DFT results

## FeBiO4 (space group I41md), (110) surface, 9.7 Å film
r2SCAN results
surface energy: 0.64 J/m²

## GaRhRuZr (space group F-43m, no. 216)
PET-OMat-S (machine-learned potential) results
energy of formation: -0.75 eV per atom

## 6R-tantalum(IV) selenide (space group R3m, no. 160), Cr incorporated on the Ta sublattice (CrTa) (site 1 of 2), 1 in 8
HSE06 results
largest spin moment on one atom: 3.045 μB

## Na2LaBiTe4 (space group P2/m), neutral Na vacancy (site 2 of 2), 32-atom cell
HSE06 results
calculated widest gap near the Fermi level: 1.706 eV
calculated gap between filled and empty levels: 0.000 eV

## Al2Fe8Si (space group C2/m, no. 12), (100) surface, 15.0 Å film
r2SCAN results
remark: doubtful
work function: 4.07 eV

## V2CaO5 (space group Pmmn, no. 59)
r2SCAN results
largest spin moment on one atom: 0.695 μB

## Au2ScMgSi2 (space group Amm2, no. 38), Al incorporated on the Si sublattice (AlSi), 1 in 8
HSE06 results
substitution energy: 0.17 eV

## tin monoarsenide, Al incorporated on the As sublattice (AlAs) in a sheet, 1 in 18
HSE06 results
substitution energy: 1.49 eV

## full-Heusler GaRu2V, (110) surface, 6.3 Å film
r2SCAN results
work function: 4.68 eV

## CaTi2O4-type magnesium aluminium oxide, As incorporated on the Mg sublattice (AsMg), 1 in 6
PBEsol results
net spin moment of the cell: 1 μB
largest spin moment on one atom: 0.273 μB

## In2SbBi (space group P-4m2, no. 115), Tl incorporated on the In sublattice (TlIn), 1 in 16
r2SCAN results
substitution energy: 0.61 eV

## NiFeNb3 (space group Fmmm, no. 69)
PBEsol results
energy of formation: 0.04 eV per atom

## Al4CoY2Ge2 (space group I4/mmm, no. 139)
SevenNet-0 (machine-learned potential) results
elastic constant C44: 18.23 GPa
Poisson's ratio (Hill average): 0.365
longitudinal speed of sound in a polycrystal: 4.979 km/s
transverse speed of sound in a polycrystal: 2.294 km/s
elastic Debye temperature: 290.8 K

## Ga3PtNb2 (space group P63/mmc, no. 194), (10-10) surface, 13.4 Å film
r2SCAN results
calculated band gap: 0.00 eV

## Bi2ZnSc6 (space group P-62m, no. 189)
HSE12 results
density of states within about 0.4 eV of the Fermi level: 0.624 states/eV per atom

## Ni3PdSc4 (space group R-3m, no. 166), Ag incorporated on the Pd sublattice (AgPd), 1 in 4
PET-MAD-S 1.6 (machine-learned potential) results
substitution energy: 1.37 eV